First-principles data

| crystal | system | method | remark | result |
|---|---|---|---|---|
| a-MoO3 with 4.1 OH/nm² (Mo native oxide model) | reaction O-[C6H11]* + HfCl4 → O-HfCl3* + [C6H11]Cl at a full inhibitor layer of 3-hexyne (bound by hexyne + H* → C6H11*; 2.7 per nm²), less one molecule per cell,, at a gas pressure of 10 Pa, in a 1.46 nm² simulation cell | transition-state theory on r2SCAN+rVV10 | not checked against measurements; a structure isn't fully relaxed; from a constrained structure, not a true saddle; one patch of a glass that a learned potential made; with estimated vibrations | log10(net TOF / s⁻¹) at 150 °C, without competing reactions -11.6; log10(net TOF / s⁻¹) at 250 °C, without competing reactions -9.5; log10(net TOF / s⁻¹) at 350 °C, without competing reactions -8.1 |
| bare (0001) face of ruthenium | reaction Ru(PhEt)(Et-chd) → Ru(PhEt)* + Et-chd* (Ru(PhEt)(Et-chd) = (1-ethyl-1,4-cyclohexadiene)(ethylbenzene)ruthenium) at a full inhibitor layer of (dimethylamino)trimethylsilane (bound by SiMe3(NMe2) → SiC5H14N* + ½ H2; 1.9 per nm²), less one molecule per cell,, at a gas pressure of 10 Pa, in a 1.57 nm² simulation cell | transition-state theory on rev-vdW-DF2//r2SCAN+rVV10 | not checked against measurements; a by-product's leaving isn't counted; from a constrained structure, not a true saddle; the inhibitors move aside, over an unknown barrier; the product can fall back, so it assumes a further step that takes 1 s; with estimated vibrations | log10(net TOF / s⁻¹) at 150 °C, without competing reactions -0.1; log10(net TOF / s⁻¹) at 250 °C, without competing reactions -1.4; log10(net TOF / s⁻¹) at 350 °C, without competing reactions -3.5 |
| Cu2O(100) with 5.6 bridging OH/nm² (model of native copper oxide) | reaction Mo(cht)(CO)3 → Mo(cht)(CO)2* + CO (Mo(cht)(CO)3 = tricarbonyl(cycloheptatriene)molybdenum), at a gas pressure of 10 Pa, in a 1.43 nm² simulation cell | transition-state theory on optB88-vdW//r2SCAN+rVV10 | r2SCAN+rVV10 missed its lab check on sticking probabilities | log10(net TOF / s⁻¹) at 150 °C, without competing reactions -8.1; log10(net TOF / s⁻¹) at 250 °C, without competing reactions -6.9; log10(net TOF / s⁻¹) at 350 °C, without competing reactions -6.1; log10(net TOF / s⁻¹) at 450 °C, without competing reactions -5.5 |
| amorphous Si3N4 with 4.3 NH2 and 4.3 NH per nm² | reaction Co(CO)3(NO) → Co(CO)2(NO)* + CO, 1.16 nm² cell, gas at 10 Pa | transition-state theory on optB88-vdW//r2SCAN+rVV10 | r2SCAN+rVV10 missed its lab check on sticking probabilities; its edge-sharing tetrahedra may be unusually reactive; one patch of a glass that a learned potential made; the adsorbed and transition states count from slightly different forms of the surface; the slab has a lower form | log10(net TOF / s⁻¹) at 150 °C, without competing reactions -5.4; log10(net TOF / s⁻¹) at 250 °C, without competing reactions -4.4; log10(net TOF / s⁻¹) at 350 °C, without competing reactions -3.7; log10(net TOF / s⁻¹) at 450 °C, without competing reactions -3.1 |
| bare TiN(100) | reaction Ru(tmm)(CO)3 → Ru(tmm)(CO)2* + CO* (Ru(tmm)(CO)3 = tricarbonyl(trimethylenemethane)ruthenium) at a full inhibitor layer of pyrrole (bound by pyrrole → C4H4N* + ½ H2; 3.9 per nm²), 1.78 nm² cell, gas at 10 Pa | transition-state theory on r2SCAN+rVV10 | not checked against measurements; from a constrained structure, not a true saddle; the inhibitors move aside, over an unknown barrier; the product can fall back, so it assumes a further step that takes 1 s; with estimated vibrations | log10(net TOF / s⁻¹) at 150 °C, without competing reactions -19.9; log10(net TOF / s⁻¹) at 250 °C, without competing reactions -18.7; log10(net TOF / s⁻¹) at 350 °C, without competing reactions -17.8 |
| amorphous HfO2 with 6.7 OH per nm² | reaction Hf(NEtMe)4 → HfC12H32N4(H)* (in which the surface's O-H bond parts, with what it took from the surface in brackets; Hf(NEtMe)4 = tetrakis(ethylmethylamido)hafnium) at a full inhibitor layer of aniline (bound by aniline + OH* → C6H6N* + H2O; 4.2 per nm²), 1.19 nm² cell, gas at 10 Pa | transition-state theory on r2SCAN+rVV10 | not checked against measurements; a product has no bond to the surface, and might desorb; a surface atom is drawn up, over an unknown barrier; an unconfirmed saddle; crowded by its periodic images; one patch of a glass that a learned potential made; the product can fall back, so it assumes a further step that takes 1 s; with estimated vibrations | log10(net TOF / s⁻¹) at 150 °C, without competing reactions -31.4; log10(net TOF / s⁻¹) at 250 °C, without competing reactions -29.3; log10(net TOF / s⁻¹) at 350 °C, without competing reactions -27.8 |
| bare (111) face of copper | reaction Hf(NMe2)4 → C8H23HfN4* + H* (by C-H scission; Hf(NMe2)4 = tetrakis(dimethylamido)hafnium) at a full inhibitor layer of ethanethiol (bound by EtSH → C2H5S* + ½ H2; 6.1 per nm²), less one molecule per cell,, at a gas pressure of 10 Pa, in a 1.48 nm² simulation cell | transition-state theory on optB88-vdW//r2SCAN+rVV10 | not checked against measurements; a product has no bond to the surface, and might desorb; an unconfirmed saddle; assumes that the H is carried off; with estimated vibrations | log10(net TOF / s⁻¹) at 150 °C, without competing reactions -11.3; log10(net TOF / s⁻¹) at 250 °C, without competing reactions -10.2; log10(net TOF / s⁻¹) at 350 °C, without competing reactions -9.4 |
| dried amorphous SiO2 with 1.4 × 10¹⁴ free OH/cm² and strained, exposed surface Si | reaction O-H* + GeCl4 → O-GeCl3* + HCl, at a gas pressure of 10 Pa, in a 1.45 nm² simulation cell | transition-state theory on optB88-vdW//r2SCAN+rVV10 | r2SCAN+rVV10 missed its lab check on sticking probabilities; one patch of a glass that a learned potential made; the slab has a lower form | log10(net TOF / s⁻¹) at 150 °C, without competing reactions -5.1; log10(net TOF / s⁻¹) at 250 °C, without competing reactions -4.2; log10(net TOF / s⁻¹) at 350 °C, without competing reactions -3.6; log10(net TOF / s⁻¹) at 450 °C, without competing reactions -3.1 |
| bare (110) face of molybdenum | reaction Mo(NtBu)2(NMe2)2 → Mo(NtBu)(NMe2)2* + NtBu* (Mo(NtBu)2(NMe2)2 = bis(tert-butylimido)bis(dimethylamido)molybdenum) at a full inhibitor layer of ethanol (bound by EtOH → C2H5O* + ½ H2; 5.9 per nm²), at a gas pressure of 10 Pa, in a 1.54 nm² simulation cell | transition-state theory on rev-vdW-DF2//r2SCAN+rVV10 | not checked against measurements; a structure isn't fully relaxed; from a constrained structure, not a true saddle; the final products' energy is unknown; the inhibitors move aside, over an unknown barrier; with estimated vibrations | log10(net TOF / s⁻¹) at 150 °C, without competing reactions -58.0; log10(net TOF / s⁻¹) at 250 °C, without competing reactions -48.1; log10(net TOF / s⁻¹) at 350 °C, without competing reactions -41.4 |
| hydroxylated monoclinic ZrO2(-111) with 4.5 bridging OH nm⁻² | reaction O-H* + Ru(tmm)(CO)3 → O-Ru(CO)3(tmm·H)* (Ru(tmm)(CO)3 = tricarbonyl(trimethylenemethane)ruthenium) at a full inhibitor layer of acetylacetone (enol) (bound by Hacac + OH* → C5H7O2* + H2O; 3.0 per nm²), at a gas pressure of 10 Pa, in a 1.33 nm² simulation cell | transition-state theory on rev-vdW-DF2//r2SCAN+rVV10 | not checked against measurements; from a constrained structure, not a true saddle; the final products' energy is unknown; with estimated vibrations | log10(net TOF / s⁻¹) at 150 °C, without competing reactions -38.6; log10(net TOF / s⁻¹) at 250 °C, without competing reactions -31.4; log10(net TOF / s⁻¹) at 350 °C, without competing reactions -26.4 |
| pristine C54-TiSi2(001) | reaction MoO2Cl2 → MoO2Cl* + Cl* at a full inhibitor layer of butanal (bound by butanal → C4H7O* + H*; 3.8 per nm²), less one molecule per cell,, at a gas pressure of 10 Pa, in a 1.57 nm² simulation cell | transition-state theory on r2SCAN+rVV10 | not checked against measurements; an unconfirmed saddle; other bonds change too; the inhibitors move aside, over an unknown barrier; the product can fall back, so it assumes a further step that takes 1 s; the slab has a lower form; with estimated vibrations | log10(net TOF / s⁻¹) at 250 °C, without competing reactions 3.8; log10(net TOF / s⁻¹) at 400 °C, without competing reactions 3.9; log10(net TOF / s⁻¹) at 550 °C, without competing reactions 3.3 |
| bare (110) face of tungsten | reaction MoOF4 → MoF4* + O* at a full inhibitor layer of (dimethylamino)trimethylsilane (bound by SiMe3(NMe2) → SiC5H14N* + ½ H2; 2.0 per nm²), less one molecule per cell,, at a gas pressure of 10 Pa, in a 1.48 nm² simulation cell | transition-state theory on optB88-vdW//r2SCAN+rVV10 | not checked against measurements; from a constrained structure, not a true saddle; its electronic state is in doubt; with estimated vibrations | log10(net TOF / s⁻¹) at 250 °C, without competing reactions 4.2; log10(net TOF / s⁻¹) at 400 °C, without competing reactions 4.1; log10(net TOF / s⁻¹) at 550 °C, without competing reactions 3.9 |
| disordered RuO2 layer on Ru(0001), with 3.8 OH per nm² (a model of ruthenium's native oxide) | reaction O-H* + Ru(tmm)(CO)3 → O-Ru(CO)3(tmm·H)* (Ru(tmm)(CO)3 = tricarbonyl(trimethylenemethane)ruthenium) at a full inhibitor layer of bis(dimethylamino)dimethylsilane (bound by SiMe2(NMe2)2 + H* → SiC4H12N* + C2H7N; 1.9 per nm²), less one molecule per cell,, 1.57 nm² cell, gas at 10 Pa | transition-state theory on rev-vdW-DF2//r2SCAN+rVV10 | not checked against measurements; from a constrained structure, not a true saddle; its electronic state is in doubt; one patch of a glass that a learned potential made; other bonds change too; the product can fall back, so it assumes a further step that takes 1 s; the true top may be higher; with estimated vibrations | log10(net TOF / s⁻¹) at 150 °C, without competing reactions -5.6; log10(net TOF / s⁻¹) at 250 °C, without competing reactions -7.2; log10(net TOF / s⁻¹) at 350 °C, without competing reactions -8.3 |
| non-crystalline TiO2 with 4.1 surface OH groups per square nanometer | reaction O-H* + Ru(tmm)(CO)3 → O-Ru(CO)3(tmm·H)* (Ru(tmm)(CO)3 = tricarbonyl(trimethylenemethane)ruthenium) at a full inhibitor layer of aniline (bound by aniline + OH* → C6H6N* + H2O; 2.7 per nm²), less one molecule per cell,, at a gas pressure of 10 Pa, in a 1.46 nm² simulation cell | transition-state theory on rev-vdW-DF2//r2SCAN+rVV10 | not checked against measurements; an unconfirmed saddle; one patch of a glass that a learned potential made; the product can fall back, so it assumes a further step that takes 1 s; with estimated vibrations | log10(net TOF / s⁻¹) at 150 °C, without competing reactions -6.6; log10(net TOF / s⁻¹) at 250 °C, without competing reactions -7.9; log10(net TOF / s⁻¹) at 350 °C, without competing reactions -8.9 |
| Cl-terminated Si0.5Ge0.5(100)-(2×1) (one Cl per dimer atom) | reaction Cl* + B2H6 → H* + B2H5Cl, at a gas pressure of 10 Pa, in a 1.22 nm² simulation cell | transition-state theory on ωB97M-V//r2SCAN+rVV10 | r2SCAN+rVV10 missed its lab check on sticking probabilities; a lower path may exist; one random arrangement of the alloy | log10(net TOF / s⁻¹) at 150 °C, without competing reactions -19.0; log10(net TOF / s⁻¹) at 250 °C, without competing reactions -15.1; log10(net TOF / s⁻¹) at 350 °C, without competing reactions -12.4; log10(net TOF / s⁻¹) at 450 °C, without competing reactions -10.5 |
| amorphous Ta2O5 with 4.7 OH per nm² | reaction O-H* + Ru(tmm)(CO)3 → O-Ru(CO)3(tmm·H)* (Ru(tmm)(CO)3 = tricarbonyl(trimethylenemethane)ruthenium) at a full inhibitor layer of acetylacetone (enol) (bound by Hacac + OH* → C5H7O2* + H2O; 3.1 per nm²), less one molecule per cell,, 1.27 nm² cell, gas at 10 Pa | transition-state theory on ωB97M-V//r2SCAN+rVV10 | not checked against measurements; one patch of a glass that a learned potential made; the product can fall back, so it assumes a further step that takes 1 s; the slab has a lower form; with estimated vibrations | log10(net TOF / s⁻¹) at 150 °C, without competing reactions -5.4; log10(net TOF / s⁻¹) at 250 °C, without competing reactions -7.1; log10(net TOF / s⁻¹) at 350 °C, without competing reactions -8.3 |